| formula | case | method | remark | result |
|---|---|---|---|---|
| hydrogenated amorphous silicon carbonitride (a-SiCN:H, 39 at.% H, Si36N22C28H54 cell) | one H2O molecule, energetically preferred site in one glass model, centered 2.17 Å from the nearest atom of the unperturbed network, closest approach H–N at 1.88 Å | rev-vdW-DF2 on r2SCAN+rVV10 geometries | not checked against measurements; the glass is a bond-switching model; for the intact gas, which may also react with the glass | ΔE_sol (free gas → dissolved state, negative if exothermic) -0.70 eV |
| amorphous InGaZnO4 cooled from the melt at 3 K/ps | In atom (neighbours O at 2.04, 2.11, 2.20 and 2.27 Å; nearest metal In at 3.09 Å; 2.08 Å from the defect) with the most spin in its sphere at an O vacancy (charge +1; the missing O was bonded to 3 In; nearest metals In at 2.1 Å, In at 2.2 Å, In at 2.3 Å, Zn at 2.9 Å and Ga at 3.4 Å) | LAK on r2SCAN geometries | not checked against measurements; a learned potential made the glass; the isotropic part lacks core polarization; this form is never the stable one in HSE06 | A_iso(¹¹⁵In) 2513 MHz; ¹¹⁵In hyperfine coupling tensor principal component (smallest in magnitude) 2454 MHz; ¹¹⁵In hyperfine coupling tensor principal component (intermediate in magnitude) 2458 MHz; largest-magnitude eigenvalue of the In-115 hyperfine matrix 2627 MHz |
| self-trapped-hole peroxide state (q = +2) in a-In-Ga-Zn-O with In:Ga:Zn = 3:1:1 | within a few angstroms of one oxygen site at the valence band top, originally bonded to zinc at 1.88 and 1.97 Å and indium at 2.09 Å, Fermi level at the conduction band bottom, relative to the film without the defect | HISS | a learned potential made the glass; not checked against measurements, and a related check on crystals missed; one site in one model | ΔEf (charge +2) 4.32 eV |
| originally pristine wurtzite-type ZnO(10-10) surface carrying 4.5 H adatoms per nm² | 1.34 nm² surface cell | r2SCAN+rVV10 | - | pre-modification mean Bader charge of surface O that becomes bonded to 1 added H -1.24 e; avg. Bader partial charge, surface O carrying 1 added H, after modification -1.26 e; pre-modification average O–Zn back-bond distance (bonds that remain unbroken) at surface O sites that bind 1 added H 1.885 Å; mean d(O–Zn) of intact back bonds, post-modification, surface O with 1 added H 2.042 Å |
| the gas-phase dissociative ionization e⁻ + In(CH2tBu)Cl2 → InCl2 + CH2tBu⁺ (rearranged) + 2 e⁻ | - | r2SCAN-D4//ωB97X-D3(BJ) | not checked against measurements | thermochemical reaction threshold ΔE(0 K) 8.85 eV |
| low-density amorphous SiO2 | one Kr atom | transition-state theory on PBE0-D3(BJ) on r2SCAN+rVV10 geometries | not checked against measurements; the glass is a bond-switching model; may hold only below about 10^5 Pa; uncertain by an order of magnitude or more; a real film may be far more permeable | log10 permeability in mol/(m s Pa) at 25 °C (dilute-gas limit, median of 5 cells) -16.7 |
| H3PO4 attack on a GaF2(H2O)-OGa(OH)2(H2O) cluster representing Ga2O3 with Ga–O bond rupture in aqueous medium | 3 extra explicit H2O, [etchant] = 1 M, incoming ligand coordinates to the metal first | PBE0-D3(BJ)/SMD//B3LYP-D4 | this method missed its lab check; includes the metal's uptake of water; the metal may hold too few waters; forms with a further bridge, which can be much lower, were left out | Gibbs free energy change from the separated reactants to the product complex at 25 °C -22.0 kJ mol⁻¹ |
| clean TiN(100) slab | Cl atom (bonded to Si, and to Ti of the surface; Cl-Si 2.39 Å, Cl-surface Ti 2.50 Å; one of 2 alike) of intact adsorbed Si(nPr)Cl3, coverage 0.86 × 10¹⁴ cm⁻² | r2SCAN ΔSCF on r2SCAN+rVV10 geometries | not checked against measurements; at best metastable, as a reacted form is lower; a bond of the surface opens | core-level Cl 2p3/2 binding-energy shift (relative to Cl bonded to Si in gaseous Si(nPr)Cl3, after adding the adsorbate-free surface's work function) -4.00 eV; initial-state part of the Cl 2p3/2 shift (relative to Cl bonded to Si in gaseous Si(nPr)Cl3, after adding the adsorbate-free surface's work function) -1.70 eV; final-state (screening) part of the Cl 2p3/2 shift (relative to Cl bonded to Si in gaseous Si(nPr)Cl3, after adding the adsorbate-free surface's work function) -2.30 eV |